monoclinic Y6Ge3Se2Te in C2/m, no. 12
functional: DFT-PBEsol
density of electronic states g(E) within roughly 0.4 eV on either side of the Fermi level: 0.270 states/eV per atom

orthorhombic CoPdZnO4 in Imma, no. 74, Al dopant on a Zn site, 1 in 4
functional: AM05
density of electronic states g(E) within roughly 0.4 eV on either side of the Fermi level: 0.572 states/eV per atom
spin polarization near the Fermi level: -27.51 %
total spin moment per cell: 7.251 μB
largest single-site spin moment (m_max): 2.608 μB

hexagonal LaNiP in P6_3/mmc, no. 194, Se dopant on a P site, 1 in 12
functional: r²SCAN+rVV10
density of electronic states g(E) within roughly 0.4 eV on either side of the Fermi level: 0.524 states/eV per atom

delta-AuSn in P63/mmc, Fe substituting for Au, 1 in 16
functional: DFT-r2SCAN
density of electronic states g(E) within roughly 0.4 eV on either side of the Fermi level: 0.336 states/eV per atom
spin polarization near the Fermi level: -11.09 %
total spin moment per cell: 2.571 μB
largest single-site spin moment (m_max): 2.842 μB

D0a Cu3Al, Na dopant on an Al site, 12.5% Na
functional: DFT-HSE06
density of electronic states g(E) within roughly 0.4 eV on either side of the Fermi level: 0.247 states/eV per atom

BaCu2O3 in Cmmm, neutral O vacancy (3-fold site), 36-atom cell
functional: HISS
density of electronic states g(E) within roughly 0.4 eV on either side of the Fermi level: 0.159 states/eV per atom

A15 Cr3Rh in Pm-3n, Cu substituting for Rh, 1 in 8
functional: DFT-r2SCAN
density of electronic states g(E) within roughly 0.4 eV on either side of the Fermi level: 1.287 states/eV per atom

MnFeCo2 in P4/mmm
functional: r²SCAN+rVV10
density of electronic states g(E) within roughly 0.4 eV on either side of the Fermi level: 0.507 states/eV per atom
spin polarization near the Fermi level: 21.32 %
largest single-site spin moment (m_max): 3.167 μB

tetragonal ScTi2PtN in I4/mcm, no. 140
functional: optB88-vdW
density of electronic states g(E) within roughly 0.4 eV on either side of the Fermi level: 0.611 states/eV per atom

Nb5O2 in I4/mmm
functional: HSE06+D3(BJ)
density of electronic states g(E) within roughly 0.4 eV on either side of the Fermi level: 0.418 states/eV per atom

hexagonal Ta2S3 in P6_322, no. 182, Hf dopant on a Ta site (site 1 of 3), 1 in 24
functional: DFT-r2SCAN
density of electronic states g(E) within roughly 0.4 eV on either side of the Fermi level: 0.443 states/eV per atom

orthorhombic Mg2Sc2Ti in Fmmm, no. 69
functional: DFT-PBEsol
density of electronic states g(E) within roughly 0.4 eV on either side of the Fermi level: 0.930 states/eV per atom

perovskite LiNiH3
functional: DFT (LDA)
density of electronic states g(E) within roughly 0.4 eV on either side of the Fermi level: 0.151 states/eV per atom

hexagonal SrPd6Si4 in P-6m2, no. 187, neutral antisite Si on the Pd sublattice (11-fold site), 33-atom cell
functional: DFT-r2SCAN
density of electronic states g(E) within roughly 0.4 eV on either side of the Fermi level: 0.372 states/eV per atom

Pt2AgSe4 in I41/amd, Sb substituting for Pt, 1 in 8
functional: HISS
density of electronic states g(E) within roughly 0.4 eV on either side of the Fermi level: 0.335 states/eV per atom

Sn6Te3Se2 in C2/m
functional: AM05
density of electronic states g(E) within roughly 0.4 eV on either side of the Fermi level: 0.374 states/eV per atom

tetragonal TaMo4 in I4/mmm, no. 139, neutral antisite Mo on the Ta sublattice, 25-atom cell
functional: DFT-r2SCAN
density of electronic states g(E) within roughly 0.4 eV on either side of the Fermi level: 0.491 states/eV per atom

monoclinic Ta3RuSe8 in Cm, no. 8, neutral vacancy on the Ta sublattice (site 1 of 2), 24-atom cell
functional: r²SCAN+rVV10
density of electronic states g(E) within roughly 0.4 eV on either side of the Fermi level: 0.551 states/eV per atom

tetragonal Ba2Mg4Sn3Sb in P-4m2, no. 115, Ge dopant on a Sb site, 1 in 4
functional: DFT-PBEsol
remark: doubtful
density of electronic states g(E) within roughly 0.4 eV on either side of the Fermi level: 0.254 states/eV per atom

monoclinic ZrTaSn2S8 in P2/m, no. 10, neutral antisite Zr on the Sn sublattice (site 1 of 2), 24-atom cell
functional: DFT-r2SCAN
density of electronic states g(E) within roughly 0.4 eV on either side of the Fermi level: 0.274 states/eV per atom

Ta2W3S9Se in R3m, neutral W vacancy (site 1 of 3), 45-atom cell
functional: DFT-HSE06
density of electronic states g(E) within roughly 0.4 eV on either side of the Fermi level: 0.296 states/eV per atom

tetragonal SrAuZnSi2 in I-4m2, no. 119
functional: DFT-HSE06
density of electronic states g(E) within roughly 0.4 eV on either side of the Fermi level: 0.189 states/eV per atom

Hf2CoCu3Al2 in P3m1
functional: DFT-HSE06
density of electronic states g(E) within roughly 0.4 eV on either side of the Fermi level: 0.383 states/eV per atom

NiAs-type TiS, P dopant on a S site, 1 in 18
functional: LAK
density of electronic states g(E) within roughly 0.4 eV on either side of the Fermi level: 0.614 states/eV per atom

cubic perovskite SrFeO3, Ta dopant on a Sr site, 1 in 7
functional: r²SCAN+rVV10
density of electronic states g(E) within roughly 0.4 eV on either side of the Fermi level: 0.195 states/eV per atom
spin polarization near the Fermi level: 3.34 %
total spin moment per cell: 30.77 μB
largest single-site spin moment (m_max): 3.661 μB

monoclinic CaPd6Cu6 in C2/m, no. 12, neutral vacancy on the Cu sublattice (site 2 of 2), 26-atom cell
functional: DFT-HSE06
density of electronic states g(E) within roughly 0.4 eV on either side of the Fermi level: 0.224 states/eV per atom

TiV5S6 in P-31m
functional: vdW-DF2
density of electronic states g(E) within roughly 0.4 eV on either side of the Fermi level: 1.049 states/eV per atom

tetragonal Mg2FeO4 in I4_1/amd, no. 141, neutral interstitial N, 28-atom cell
functional: v2-sregTM
density of electronic states g(E) within roughly 0.4 eV on either side of the Fermi level: 0.227 states/eV per atom
spin polarization near the Fermi level: 44.66 %
total spin moment per cell: 18.6 μB
largest single-site spin moment (m_max): 3.914 μB

Ca6Mg2N in Fm-3m, neutral Ca interstitial, 36-atom cell
functional: rev-vdW-DF2
density of electronic states g(E) within roughly 0.4 eV on either side of the Fermi level: 0.815 states/eV per atom

ZrWO4 in I41/amd, neutral Zr-on-W antisite, 24-atom cell
functional: DFT-r2SCAN
density of electronic states g(E) within roughly 0.4 eV on either side of the Fermi level: 0.513 states/eV per atom

NiB in Cmcm, Sb substituting for Ni, 1 in 12
functional: DFT (LDA)
density of electronic states g(E) within roughly 0.4 eV on either side of the Fermi level: 0.467 states/eV per atom

hexagonal Pd3Au3Ga2 in P-62m, no. 189, Li dopant on a Pd site, 1 in 9
functional: DFT-PBEsol
density of electronic states g(E) within roughly 0.4 eV on either side of the Fermi level: 0.375 states/eV per atom